Calculated properties

Rb2YAcO4 [P2/m] was studied in DFT (r2SCAN), where its density-of-states mass of conduction electrons equals 0.72 m_e, its effective conduction band density of states (300 K) equals 1.5e+19 cm^-3, its gap to the next-higher conduction band equals 0.33 eV, its effective mass of a hole (m*<sub>h</sub>) equals 1.2 m_e, its valence-band density-of-states effective mass equals 1.3 m_e and its VB effective density of states at 300 K equals 3.8e+19 cm^-3.

Tl3AgBe2F8 [P-3m1] was studied in DFT (r2SCAN), where its density-of-states mass of conduction electrons equals 1.4 m_e, its effective conduction band density of states (300 K) equals 4.1e+19 cm^-3, its gap to the next-higher conduction band equals 1.11 eV, its valence-band density-of-states effective mass equals 49 m_e, its VB effective density of states at 300 K equals 8.5e+21 cm^-3 and its valence-band separation E<sub>v1</sub> − E<sub>v2</sub> equals 0.00 eV.

Within r2SCAN+rVV10, Ag2 Br3 Cl1 Hg1 [Cm] is found to have a density-of-states mass of conduction electrons of 0.32 m_e, an effective conduction band density of states (300 K) of 4.4e+18 cm^-3, a gap to the next-higher conduction band of 2.08 eV, an effective mass of a hole (m*<sub>h</sub>) of 1.7 m_e, a valence-band density-of-states effective mass of 6.4 m_e and a VB effective density of states at 300 K of 4e+20 cm^-3.

Within DFT (r2SCAN), Pb2HfO6 [P42/mnm] is found to have a density-of-states mass of conduction electrons of 0.24 m_e, an effective conduction band density of states (300 K) of 2.9e+18 cm^-3, a gap to the next-higher conduction band of 1.36 eV, an effective mass of a hole (m*<sub>h</sub>) of 2.0 m_e, a valence-band density-of-states effective mass of 1.9 m_e and a VB effective density of states at 300 K of 6.4e+19 cm^-3.